DFT results

aqueous cleavage of the Si-O bond of Si(OSi(OH)3)2(OH)-OSi(OH)3 (a cluster model of SiO2) by HF with H3O⁺, extra explicit H2O: 3, etchant: 1 mol/L, preassociated, mechanism: associative; ωB97M-V/SMD//B3LYP-D4 (remark: this method missed its lab check); electronic energy of the reactant complex relative to the separated reactants -57.1 kJ/mol; electronic energy of the first transition state relative to the separated reactants (Si-F forms and H transfer) -21.7 kJ/mol; electronic energy of the intermediate relative to the separated reactants (adduct) -36.1 kJ/mol; electronic energy of the second transition state relative to the separated reactants (Si-O breaks and H transfer) -27.0 kJ/mol; electronic energy of the product complex relative to the separated reactants -64.9 kJ/mol
hydroxylated m-ZrO₂(1̄11), bridging OH coverage 4.5 nm⁻², reaction O-H* + Ru(EtCp)2 → O-Ru(EtCp)* + EtCpH (Ru(EtCp)2 = bis(ethylcyclopentadienyl)ruthenium) at a full inhibitor layer of aniline (bound by aniline + OH* → C6H6N* + H2O; 2.3 per nm²), 10 Pa gas pressure, 1.33 nm² cell; transition-state theory on optB88-vdW//r2SCAN+rVV10 (remark: not checked against measurements; from a constrained structure, not a true saddle; with estimated vibrations); log10 of the net rate per site in s⁻¹, ignoring competing reactions (150 °C) -9.4; log10 of the net rate per site in s⁻¹, ignoring competing reactions (250 °C) -7.9; log10 of the net rate per site in s⁻¹, ignoring competing reactions (350 °C) -6.9
Si(100)-(2×1):Cl with one Cl per dimer atom, etch step (*Si)2SiCl2 + HF(g) → (*Si)SiCl2F + *SiH (HF breaking the Si-Si back bond; once the site has reacted with 1 Cl2), computational cell spanning 1.18 nm² in the surface plane; HSE06-D3(BJ)//r2SCAN+rVV10 with a CCSD(T) cluster correction (remark: r2SCAN+rVV10 missed its lab check on barriers; includes the strain of a crowded layer); activation barrier (from the adsorbed state) 1.43 eV; transition-state energy (relative to the separated reactants) 1.31 eV; reverse barrier 3.10 eV; overall barrier (largest rise from any state to a later one) 1.43 eV
gaseous RhI3⁻, anion of: rhodium triiodide; ωB97M-V//ωB97X-D3(BJ) (remark: a ground state's spin is unsure); ground-state spin multiplicity 4
the aqueous conversion of [Ca(C3H2O4)(H2O)7] (square antiprismatic, singlet, ligand bound by 1 carboxyl O) to [Ca(C3H2O4)(H2O)5] (pentagonal bipyramidal, singlet, ligand bound by 2 carboxyl O), balanced by liquid water; ligand, in any protonation state: malonate; PBE0-D3(BJ)/SMD//B3LYP-D4 with no outer waters (remark: not checked against measurements); standard Gibbs energy change at 25 °C -8.3 kJ/mol
the gas-phase dissociative ionization e⁻ + AlI → Al⁺ + I + 2 e⁻; ωB97M-V//ωB97X-D3(BJ) (remark: not checked against measurements); thermochemical threshold energy at 0 K 9.35 eV
MoCl₅ on unpassivated MgO(100), adsorbed as the whole molecule, 0.71 per square nanometre; HSE06-D3//r2SCAN+rVV10 (remark: not checked against measurements; a bond of the surface opens); adsorption energy (negative if bound) -3.27 eV
H-terminated Si(001)-(2×1), reaction SnH4(g) + H* → SnH3* + H2(g) (exchange with a surface group; the two bonds swap partners) at a surface Ge atom next to Si, cell cross-section 2.36 nm² parallel to the surface; transition-state theory on ωB97M-V//r2SCAN+rVV10 (remark: not checked against measurements); log10 of the rate of crossing the barrier in s⁻¹ (from the gas at 1 Torr, per free site, 400 °C) -11.8; log10 of the rate of crossing the barrier in s⁻¹ (from the gas at 1 Torr, per free site, 600 °C) -8.3; log10 of the rate of crossing the barrier in s⁻¹ (from the gas at 1 Torr, per free site, 800 °C) -6.1; log10 of the rate of crossing the barrier in s⁻¹ (from the gas at 1 Torr, per free site, 1000 °C) -4.5; log10 of the rate constant of crossing the barrier in s⁻¹ (from the adsorbed state, 400 °C) -4.2; log10 of the rate constant of crossing the barrier in s⁻¹ (from the adsorbed state, 600 °C) -0.4